Simulation summary

ωB97X-D3(BJ) gives gaseous S(NH2)2 (name: diamidosulfur) a S(center)–N(ligand) distance of 1.675 Å and a N–S–N angle of 110 °.